Simulation summary

Task: estimate the PBEsol + Boltzmann transport result for Ta2AlC MAX phase (P63/mmc) (remark: the same calculation in r2SCAN missed its lab check).
Answer: phonon-limited electrical resistivity along a at 673 K 24.9 μΩ-cm, phonon-limited electrical resistivity along c at 673 K 123 μΩ-cm and directionally averaged electron-phonon resistivity at 673 K 33.9 μΩ-cm

Task: estimate the ωB97M-V with measured sublimation enthalpies result for the reaction Mo(PhEt)2(g) → Mo(s) + 3/2 cyclo[C(CHCH2)CHCHCHCHCH](g) + 2 C2H4(g) (PhEt: ethylbenzene) (remark: this method missed its lab check).
Answer: change in enthalpy on reaction, ΔH, at 298 K 0.91 eV

Task: estimate the scalar-relativistic Hartree-Fock result for an isolated pair of neutral Cu and Pt atoms (lowest electronic state found, relative to the separate atoms) (remark: not checked against measurements; lacks spin-orbit coupling, which matters here).
Answer: interaction potential at an internuclear distance of 1.6 Å 10.90 eV, interaction potential at an internuclear distance of 1.8 Å 3.978 eV, interaction potential at an internuclear distance of 2 Å 1.053 eV and interaction potential at an internuclear distance of 2.2 Å -0.242 eV

Task: estimate the transition-state theory with Eckart tunneling on PW6B95-D3(BJ)//ωB97X-D3(BJ) result for the gas-phase protolysis Co(acac)2 + HCl → Co(acac)Cl + Hacac (Hacac: acetylacetone (enol), acac: acetylacetonate) (remark: the same calculation in ωB97M-V missed its lab check on rates).
Answer: log10 rate constant (cm3 molecule-1 s-1, 100 °C, high-P limit) -14.1, log10 rate constant (cm3 molecule-1 s-1, 200 °C, high-P limit) -13.8, log10 rate constant (cm3 molecule-1 s-1, 300 °C, high-P limit) -13.6 and log10 rate constant (cm3 molecule-1 s-1, 400 °C, high-P limit) -13.4

Task: estimate the ωB97M-V//ωB97X-D3(BJ) result for the gas-phase dissociative electron attachment e⁻ + Cr(OH) → Cr + OH⁻ (remark: not checked against measurements).
Answer: Eth (thermochemical, 0 K) 1.94 eV

Q: What does PBEsol on r²SCAN+rVV10 geometries give for CaZrO3 perovskite ((111) film at +2% biaxial strain, space group P21/c, pseudocubic axes a ≤ b ≤ c) (remark: not checked against measurements)?
A: The mean Z*aa(Ca) is 2.45 e, the mean calcium dynamical effective charge along the b axis is 2.45 e, the mean calcium Born dynamical charge along c is 2.35 e, the mean Z*aa(Zr) is 5.86 e, the mean zirconium dynamical effective charge along the b axis is 5.86 e and the mean zirconium Born dynamical charge along c is 5.73 e.

Q: What does PBEsol on r²SCAN geometries give for Cu dissolved in tungsten disilicide (I4/mmm, tetragonal) (rich limits set by the pure elements or spontaneous vacancies, ignoring other compounds) (remark: the same calculation in r2SCAN missed its lab check; may not be converged with the cell's size; this route is in doubt)?
A: The equilibrium Ea for W-vacancy-assisted diffusion from the ground-state site, W-rich is 12.02 eV, the equilibrium activation energy for diffusion by the Si vacancy mechanism, relative to its most stable site (W-rich limit) is 2.72 eV, the equilibrium activation energy for diffusion by the W vacancy mechanism, relative to its most stable site (Si-rich limit) is 8.67 eV and the equilibrium Ea for Si-vacancy-assisted diffusion from the ground-state site, Si-rich is 3.39 eV.

Q: What does HSE06 on r²SCAN+rVV10 geometries give for zinc blende GaN with Ca on 12.5% of the cation sites and Ti on 12.5% of the cation sites (stress-free, one quasi-random Ga36Ca6Ti6N48 cell) (remark: not checked against measurements)?
A: The ΔE_VBM with respect to the wurtzite phase (aligned at anion sites) is -0.15 eV and the CBO with respect to the wurtzite phase (anion-aligned, positive if higher than in wurtzite) is 0.09 eV.

Q: What does harmonic transition-state theory on RPBE//rev-vdW-DF2 give for the breakup of an adsorbed N2 molecule into 2 surface-bound nitrogen atoms on the Si-terminated (112) face of MoSi2 in its tetragonal structure (remark: the surface itself rearranges)?
A: The lg(k_fwd/s⁻¹) at 200 °C is -7.6, the lg(k_fwd/s⁻¹) at 300 °C is -4.7, the lg(k_fwd/s⁻¹) at 400 °C is -2.7, the log10(k_rev/s⁻¹) at 300 °C, per site at unit coverages is -10.5 and the log10 of the probability of reaction per surface impingement from the gas at 300 °C is -18.5.

Task: estimate the HSE06 + Boltzmann transport with a constant mean free path result for δ-yttrium dihydride (r2SCAN structure) (remark: the same calculation in r2SCAN missed its lab check).
Answer: 1/(e·abs(mean RH)) at 295 K 49.7 ×10²² cm⁻³ and Hall mobility at 295 K normalized to a 1 nm mean free path 0.0833 cm² V⁻¹ s⁻¹

Task: estimate the transition-state theory on optB88-vdW//r²SCAN+rVV10 result for the reaction Ru(tmm)(CO)3 → Ru(tmm)(CO)2* + CO (Ru(tmm)(CO)3 = tricarbonyl(trimethylenemethane)ruthenium) at a full inhibitor layer of (dimethylamino)trimethylsilane (bound by SiMe3(NMe2) + H* → SiC3H9* + C2H7N; 3.0 per nm²), less one molecule per cell, on hydroxylated m-ZrO2(-111) with 4.5 bridging OH/nm² (1.33 nm² cell, gas at 10 Pa) (remark: not checked against measurements; an unconfirmed saddle; with estimated vibrations).
Answer: log10 of the site-normalised net rate (s⁻¹) at 150 °C, parallel reactions not considered -11.9, log10 of the site-normalised net rate (s⁻¹) at 250 °C, parallel reactions not considered -9.7 and log10 of the site-normalised net rate (s⁻¹) at 350 °C, parallel reactions not considered -8.3

Task: estimate the HSE06 result for the As vacancy (V_As) in zinc-blende aluminum arsenide (in its lowest form at each charge) (remark: not checked against measurements).
Answer: diagonal component of the isotropic elastic dipole tensor, P11 = P22 = P33 (charge state +1, EF at VBM, positive for lattice expansion) -5.5 eV

Q: What does PBE0-D3(BJ)//ωB97X-D3(BJ) give for the product complex of the gas-phase silylation Ru(C2H5)Cp(CO)2 + SiH4 → Ru(C2H5)(SiH3)(CO)2 + CpH (singlet) (remark: not checked against measurements)?
A: The H(298 K) − ΣH(free reactants, 298 K) is 41.9 kJ mol⁻¹.

Q: What does r²SCAN+rVV10 give for a polar o-phase (Pca21) HfO2 (101) film with 4 layers of metal ions and vacuum on both sides (polar axis c, with 1 × (F⁻ added on the positive face and O replaced by F on the negative face) per 36 Å² cell) (remark: not checked against measurements)?
A: The γ_surf (mean of both faces, relative to the crystal and free HF and H2O at 0 K) is 1.36 J/m^2, the energy with respect to the bulk monoclinic (P21/c) phase and isolated HF and H2O molecules at 0 K is 819.1 meV per cation, the polymorph energy of the bulk from which the slab was cut, measured from the monoclinic (P21/c) bulk is 44.8 meV per cation, the energy of reaction of HF with the clean slab to give surface charges and H2O, per charge pair (negative if downhill) is -3.776 eV, the vacuum level of the positively polarized surface relative to the negatively polarized surface is -0.69 eV and the IE shift vs. bare film (from bulk Ev, avg. of both faces) is 1.14 eV.

Task: estimate the PBEsol ΔSCF on r²SCAN+rVV10 geometries result for an O atom (in CO2; bonded to C, and to Si of the surface) of reacted CO2 (inserted into a surface Si-O bond) on dehydrated amorphous SiO2 surface exposing strained silicon atoms and bearing 1.4 free OH groups per square nanometer (coverage 0.69 per nm²) (remark: not checked against measurements; one small patch, and a learned potential made the glass; the surface is metastable, as it has a lower form; other products may be lower).
Answer: O 1s binding energy minus that of O bonded to C in gaseous CO2 -2.44 eV

Q: What does PBEsol on r²SCAN geometries give for vacancy-mediated migration of Zn in nickel monoaluminide (Pm-3m, cubic) (on Ni's site, paired with a vacancy of Ni) (remark: the same calculation in r2SCAN missed its lab check; an upper bound)?
A: The Q at fixed vacancy concentration is 2.65 eV.